* CH3CCH on Si-terminated NbSi2(10-12): optB88-vdW//rev-vdW-DF2 (remark: the same calculation in rev-vdW-DF2 missed its lab check) adsorption energy (negative if bound) -2.50 eV, formation energy (against CH4(g) and H2(g)) 2.27 eV
* hydroxylated monoclinic HfO2(-111) with 2.3 terminal OH, 2.3 bridging OH and 2.3 H2O per nm², with PH3 adsorbed, non-dissociative adsorption, θ = 0.76 nm⁻²: rev-vdW-DF2//r²SCAN+rVV10 (remark: not checked against measurements) adsorption energy (negative if bound) -0.56 eV
* Ti(N(CH3)2)4 adsorbed on Si-terminated C54-TiSi2(111): r²SCAN+rVV10//rev-vdW-DF2 (remark: the same calculation in rev-vdW-DF2 missed its lab check) adsorption energy (negative if bound) -2.03 eV, formation energy (against Ti(s), CH4(g), NH3(g) and H2(g)) 4.65 eV
* WF6 on the 2×1 Ge(100) surface, each dimer half OH- and half H-terminated, with the OH ends all on one side of the row, non-dissociative adsorption, θ = 0.78 nm⁻²: HSE06-D3//r²SCAN+rVV10 (remark: not checked against measurements) adsorption energy (negative if bound) -0.81 eV
* N2H4 adsorbed on bare TiN(100), coverage 0.86 per nm², intact: r²SCAN+rVV10 (remark: this method missed its lab check; the program warned about an electronic state) adsorption energy (negative if bound) -1.21 eV
* H2S adsorbed on Si(111), with one F on each top Si atom, coverage 0.87 per nm², intact: rev-vdW-DF2//r²SCAN+rVV10 (remark: not checked against measurements; an idealized termination) adsorption energy (negative if bound) -0.15 eV
* NH3 adsorbed on a bare InP(110) slab, non-dissociative adsorption, θ = 0.68 nm⁻²: r²SCAN+rVV10 (remark: this method missed its lab check) adsorption energy (negative if bound) -1.27 eV
* acetic acid adsorbed on amorphous Al2O3 with 7.2 F per nm², non-dissociative adsorption, θ = 0.90 nm⁻²: r²SCAN+rVV10 (remark: not checked against measurements; one small patch, and a learned potential made the glass; the surface is metastable, as it has a lower form) adsorption energy (negative if bound) -1.86 eV